Q: What does DFT-PBEsol give for PdNiAuIn (Pmmm)?
A: The Debye temperature Θ$_{D}$ from the average sound velocity is 299.2 K.

Q: What does DFT-PBEsol give for BaSrLa$_{2}$Pt$_{8}$ (Immm)?
A: The Debye temperature Θ$_{D}$ from the average sound velocity is 169.3 K.